Computed values

1. Pd9PtSn2 in P4/mmm: r2SCAN resistivity times mean free path along worst axis 21.1 ×10⁻¹⁶ Ω m²
2. Mg4Sr3Ba in P4/mmm: r2SCAN resistivity times mean free path along worst axis 29.7 ×10⁻¹⁶ Ω m²
3. AlLa5 in Cmmm: r2SCAN resistivity times mean free path along worst axis 17.7 ×10⁻¹⁶ Ω m²
4. Pd5YGe in P4/mmm: r2SCAN resistivity times mean free path along worst axis 31.8 ×10⁻¹⁶ Ω m²